formula & space group & system & experimental value & theory & remark & total magnetic moment per atom [μ_B/atom] \\
\hline
Mn6N2PtRu & P4/mmm & +0.75% biaxial strain in the (001) plane & - & DFT-PBEsol & doubtful & 1.1 \\
olivine LiMnO4P & - & - & - & DFT-HSE06 & not the ground state & 0.7 \\
NiPt & P-6m2 & on the lattice of NiAg & unstrained NiPt (disordered, Fm-3m): saturation moment per atom = 0.25 μB (disordered, vibrating sample magnetometer) & DFT (LDA) & - & 0.5 \\
Ho2O2Se & P-3m1 & - & - & LAK & - & 1.6 \\
cubic CaMnO3 & - & at 5 GPa & - & DFT-r2SCAN & - & 0.0 \\
B2CoFe & P2_1/m & +1.5% uniaxial strain along [010], other dimensions held & - & DFT-PBE & - & 0.3 \\
rutile VO2 & P42/mnm & -2% biaxial strain in the (001) plane & - & DFT-PBEsol & - & 0.3 \\
CoFeSn2 & P6/mmm & - & - & DFT-PBEsol & - & 0.4 \\
CCo3Fe3Ga2 & P4mm & +0.5% biaxial strain in the (001) plane & - & DFT-PBEsol & - & 0.8 \\
FePd2Pt & Pmmm & +1.6% uniaxial strain along [010] & - & DFT-PBEsol & - & 1.0 \\
AgGdHgPt & F-43m & - & - & DFT-PBEsol & - & 1.8 \\
BiMn2SbYb & P3m1 & +0.8% uniaxial strain along [0001] & - & DFT-PBEsol & 4f moments left out & 0.0 \\
CoCrO8V2 & C2/m & - & - & PBE+U & - & 0.1 \\
SrMnCoAs2 & I-4m2 & - & - & DFT-PBEsol & - & 0.2 \\
Fe2MnNi12Pt & R-3m & - & - & DFT-r2SCAN & - & 1.2 \\
PdNi6 & Immm & +1.6% biaxial strain in the (010) plane, other dimensions held & - & DFT-PBEsol & - & 0.6 \\